Simulation summary

[r2SCAN+rVV10//rev-vdW-DF2] on Rh(211), the step SiH2OC(CH3)(CHC(CH3)(O))(a) → acac(a) + SiH2(a), acac: acetylacetonate (remark: not checked against measurements; the slab's lower magnetic state isn't used): reaction energy at infinite separation of the adsorbed species = 0.08 eV